According to r²SCAN+rVV10, single Fe atom on freestanding 1H-MoS2 monolayer with one S vacancy in the top S layer (deposited from above, final relaxed position, 80 atoms in the periodic sheet) has a highest filled level relative to the vacuum (on the atom's side) of -5.03 eV and a lowest empty level relative to the vacuum (on the atom's side) of -4.64 eV.